DFT results

Compound, Symmetry, Case, Method, Remark, Minimum Mo–Mo distance at maximum stress among atoms that are neighbors in the unstrained crystal [Å], Longest Mo–Mo bond length at peak stress (bonds as defined in the unstrained crystal) [Å]
molybdenum (Mo), Im-3m, "under uniaxial tension along [110], all other stress components relaxed", DFT-r2SCAN, past the first instability in r2SCAN, 2.57, 3.57